Simulation summary

1. L12 VCo₃: LDA DOS near E_F (about ±0.2 eV) 0.839 states/eV per atom, avg. Fermi velocity v_F 2.878 10⁵ m/s
2. monoclinic NbTe₂ in C2/m: PBEsol DOS near E_F (about ±0.2 eV) 0.413 states/eV per atom
3. trigonal V₂IrNi₂Si₄ in P3m1: PBEsol+SOC DOS near E_F (about ±0.2 eV) 0.549 states/eV per atom, maximum site-projected spin moment 0.624 μ_B, max. abs. orbital moment on a single atom 0.016 μ_B
4. A15 V₃Au in Pm-3n, +2% axial strain in the [110] direction: HSE06 DOS near E_F (about ±0.2 eV) 0.609 states/eV per atom
5. cubic NpN₂ in Fm-3m: LDA DOS near E_F (about ±0.2 eV) 1.203 states/eV per atom, avg. Fermi velocity v_F 1.220 10⁵ m/s, spin polarisation in the vicinity of the Fermi level 87.27 %, VRH shear modulus G 115.4 GPa, Young's modulus E in the Hill approximation 304.5 GPa, c11 527.9 GPa
6. tetragonal Co₄Cu in I4/m: r²SCAN DOS near E_F (about ±0.2 eV) 0.788 states/eV per atom, spin polarisation in the vicinity of the Fermi level -67.55 %, maximum site-projected spin moment 1.880 μ_B
7. rhombohedral NbMo₂Ni in R-3m: optB88-vdW DOS near E_F (about ±0.2 eV) 0.979 states/eV per atom, avg. Fermi velocity v_F 4.084 10⁵ m/s
8. monoclinic SnV₂S₂Se₄ in C2/m: r²SCAN DOS near E_F (about ±0.2 eV) 0.408 states/eV per atom
9. B2 RuAl: HSE06 DOS near E_F (about ±0.2 eV) 0.627 states/eV per atom, avg. Fermi velocity v_F 6.757 10⁵ m/s
10. orthorhombic Zr₃NiO in Cmcm, (010)-plane biaxial strain: +2.25%: PBEsol (remark: doubtful: the average over energy may be far from the value at the Fermi level itself, and can even change the other way) DOS near E_F (about ±0.2 eV) 0.681 states/eV per atom
11. hexagonal Bi₂GeN in P6₃/mmc: SCAN DOS near E_F (about ±0.2 eV) 0.392 states/eV per atom
12. tetragonal TiRh₄Al₅ in P4/mmm, (001)-plane biaxial strain: -2.25%: PBEsol DOS near E_F (about ±0.2 eV) 0.316 states/eV per atom, elastic strain energy 11.55 meV atom⁻¹, ⟨σ_∥⟩ (tension positive) -5.911 GPa
13. Zn4Pd2GaAl in P-6m2: PBEsol DOS near E_F (about ±0.2 eV) 0.229 states/eV per atom
14. trigonal Co₂Sn₃ in P-3m1: LDA DOS near E_F (about ±0.2 eV) 0.483 states/eV per atom
15. orthorhombic Hf₂NbIn in Cmcm: optPBE-vdW DOS near E_F (about ±0.2 eV) 0.921 states/eV per atom
16. trigonal Zr₄FeAl₂O in P-3m1: HSE06 DOS near E_F (about ±0.2 eV) 0.354 states/eV per atom
17. hexagonal Sc₃RuIr₂Pb₃ in P-62m: MS-PBEl (remark: doubtful) DOS near E_F (about ±0.2 eV) 0.468 states/eV per atom
18. hexagonal Co₃Pd in P-6m2: PBEsol DOS near E_F (about ±0.2 eV) 0.990 states/eV per atom, avg. Fermi velocity v_F 3.011 10⁵ m/s, spin polarisation in the vicinity of the Fermi level -66.76 %, maximum site-projected spin moment 1.720 μ_B, orbital contribution to the magnetic moment of the most magnetic element 0.086 μ_B
19. monoclinic La₅P₄Sb in C2/m: vdW-DF-cx (remark: doubtful: the average over energy may be far from the value at the Fermi level itself, and can even change the other way) DOS near E_F (about ±0.2 eV) 0.165 states/eV per atom
20. rhombohedral TiSnPtSe₆ in R3, at 1 gigapascals: rev-vdW-DF2 DOS near E_F (about ±0.2 eV) 0.438 states/eV per atom
21. monoclinic PdAgBr₆ in C2/m, (001)-plane biaxial strain: +1.5%: r2SCAN+D3(BJ) DOS near E_F (about ±0.2 eV) 0.353 states/eV per atom, elastic strain energy 0.909 meV atom⁻¹, ⟨σ_∥⟩ (tension positive) 0.375 GPa
22. orthorhombic Ti₄Mn₃Ru in Pmmm, at the lattice parameters of V₄Mn₃Ru: MS-PBEl DOS near E_F (about ±0.2 eV) 0.913 states/eV per atom
23. orthorhombic NbV₅ in Cmmm, (001)-plane biaxial strain: -1.5%: PBEsol DOS near E_F (about ±0.2 eV) 1.674 states/eV per atom, elastic strain energy 5.633 meV atom⁻¹, ⟨σ_∥⟩ (tension positive) -4.431 GPa
24. Zr3Ir2PdAl3 in P-62m, on the lattice of Zr3Co2PdAl3: LDA DOS near E_F (about ±0.2 eV) 0.404 states/eV per atom